Formula	Symmetry	Case	Method	Volume [A^3/atom]
CdHg4Se2STe2	Cm	-	HSE06	30.9
MgRuGa	No. 47	under biaxial strain of +1.6% in the (100) plane	r²SCAN	18.4